Calculated properties

Q: What does PET-OMat-S+D3(BJ) (machine-learned potential) give for an In-for-Pb substitution (InPb) in PbSiC2 in No. 160 ((0001) biaxial strain ε_∥ = -1% (ordered-cell indexing), 1 of 7 sublattice sites)?
A: The substitution energy is -0.88 eV.

Q: What does AM05 give for a Ga-for-Al substitution (GaAl) in RuCuAl in No. 216 (1 out of 8) (remark: doubtful: it includes the strain energy of another functional's geometry)?
A: The substitution energy is 0.26 eV.

Task: estimate the PBE result for a Na-for-Li substitution (NaLi) (site 2 of 5) in Li5CuCl6 in No. 156 (1 out of 15).
Answer: substitution energy 0.27 eV

Q: What does r2SCAN+rVV10 give for a Sb-for-Ag substitution (SbAg) in sylvanite AuAgTe4 (1 out of 4) (remark: doubtful: this method may have relaxed the cell to another structure than the given one)?
A: The substitution energy is 0.75 eV.

Task: estimate the r2SCAN result for an Ag-for-Au substitution (AgAu) in Heusler LuAu2In (1 out of 16).
Answer: substitution energy 0.64 eV

Q: What does PET-OMat-S (machine-learned potential) give for a Cl-for-Te substitution (ClTe) in CdHgSTe in No. 160 (1 out of 7)?
A: The substitution energy is -1.28 eV.

Q: What does PBE+D3(BJ) give for an Au-for-Cd substitution (AuCd) in CdHgS2 in No. 115 (1 out of 8) (remark: doubtful: it includes the strain energy of another functional's geometry)?
A: The substitution energy is 2.21 eV.

Task: estimate the LDA result for Ge substituting for Ga (site 1 of 4) in Ga4Se3S in P3m1 (1 in 16) (remark: doubtful: it includes the strain energy of another functional's geometry).
Answer: substitution energy 1.61 eV

Task: estimate the r2SCAN+rVV10 result for a N-for-O substitution (NO) in Ba2ZrSnO6 in No. 225 (1 out of 24) (remark: doubtful: it includes the strain energy of another functional's geometry).
Answer: substitution energy 5.59 eV

Task: estimate the MACE-MPA-0 (machine-learned potential) result for an Ag-for-Zn substitution (AgZn) in cubic perovskite KZnF3 in No. 221 (1 out of 8).
Answer: substitution energy 3.77 eV

Q: What does SevenNet-0 (machine-learned potential) give for a N-for-S substitution (NS) in TiMoS2Te2 in No. 187 (1 out of 8) (remark: doubtful: it includes the strain energy of another functional's geometry)?
A: The substitution energy is 2.68 eV.

Q: What does PBEsol give for a Sn-for-Al substitution (SnAl) in PtCuAl4 in No. 97 (1 out of 16)?
A: The substitution energy is 0.45 eV.

Q: What does PET-MAD-S 1.6+D3(BJ) (machine-learned potential) give for a Zr-for-Hf substitution (ZrHf) in HfSnS4 in No. 156 (1 out of 4)?
A: The substitution energy is 0.01 eV.

Q: What does r2SCAN+D3(BJ)-ATM give for a Sn-for-Sb substitution (SnSb) in pyrargyrite (Ag3SbS3) (1 out of 6) (remark: doubtful: it includes the strain energy of another functional's geometry)?
A: The substitution energy is 0.11 eV.

Task: estimate the rSCAN result for an As-for-Ge substitution (AsGe) (site 3 of 3) in GeSi3 in No. 143 (1 out of 9) (remark: doubtful: it includes the strain energy of another functional's geometry).
Answer: substitution energy 0.47 eV

Q: What does TPSS give for a Bi-for-Sn substitution (BiSn) in delta-AuSn in No. 194 (1 out of 16) (remark: doubtful: it includes the strain energy of another functional's geometry)?
A: The substitution energy is 0.35 eV.

Q: What does r2SCAN give for Ge substituting for Si (next to 3 Mo, 5 Si and 2 W) in WMoSi4 in Imma (1 in 24) (remark: doubtful: it includes the strain energy of another functional's geometry)?
A: The substitution energy is 0.74 eV.

Task: estimate the PET-OMat-S (machine-learned potential) result for an As-for-Ge substitution (AsGe) (next to 4 Pd and 5 Pt) in PdPtGe in No. 8 (1 out of 9).
Answer: substitution energy 0.66 eV

Task: estimate the PBEsol result for Ni substituting for Fe in NaFeO2 in P41212 (1 in 8).
Answer: substitution energy 1.88 eV

Q: What does PET-OMat-S (machine-learned potential) give for a Sb-for-Zn substitution (SbZn) in CdZnSeTe in No. 160 (1 out of 7)?
A: The substitution energy is 2.13 eV.

Task: estimate the PET-OMat-S (machine-learned potential) result for a Fe-for-Co substitution (Fe_Co) in VCoSi in No. 216 (1 out of 16).
Answer: substitution energy 0.39 eV

Q: What does r2SCAN give for an As-for-Te substitution (AsTe) in Cd5S3SeTe in No. 160 (1 out of 4) (remark: doubtful: it includes the strain energy of another functional's geometry)?
A: The substitution energy is 1.10 eV.

Task: estimate the revPBE+D3(BJ) result for Ge substituting for As in Li2Mg3As2S in P4/mmm (1 in 8) (remark: doubtful: it includes the strain energy of another functional's geometry).
Answer: substitution energy 1.50 eV

Task: estimate the PBE+D3(BJ) result for a P-for-S substitution (PS) in NbWSSe3 in No. 156 (1 out of 4).
Answer: substitution energy 1.62 eV

Task: estimate the PBEsol result for an As-for-S substitution (AsS) (site 1 of 3) in CdBe3S3Se in No. 156 (1 out of 12).
Answer: substitution energy 2.27 eV

Q: What does PET-OMAD-S (machine-learned potential) give for Zn substituting for Li (site 4 of 6) in Li11Mg in P-6m2 (1 in 44)?
A: The substitution energy is -0.15 eV.

Task: estimate the r2SCAN result for a Ga-for-Al substitution (GaAl) in In2AlSb3 in No. 119 (1 out of 5).
Answer: substitution energy 0.10 eV

Task: estimate the MACE-MPA-0 (machine-learned potential) result for a Bi-for-Te substitution (BiTe) (site 1 of 5) in WMo3Se3Te5 in No. 156 (1 out of 15) (remark: doubtful: it includes the strain energy of another functional's geometry).
Answer: substitution energy 1.04 eV

Task: estimate the vdW-DF-cx result for a Nb-for-Ti substitution (NbTi) in TiSiC2 in No. 186 (1 out of 8) (remark: doubtful: it includes the strain energy of another functional's geometry).
Answer: substitution energy 0.84 eV

Q: What does PBEsol give for a Mn-for-Nb substitution (MnNb) in NbMoRu2 in No. 123 (1 out of 8)?
A: The substitution energy is -0.21 eV.

Q: What does r2SCAN give for an Y-for-La substitution (YLa) in hexagonal La2O3 in No. 164 (1 out of 12)?
A: The substitution energy is -0.10 eV.

Q: What does r2SCAN give for a Mg-for-Ti substitution (MgTi) in TiNbB2 in No. 38 (1 out of 7)?
A: The substitution energy is 2.70 eV.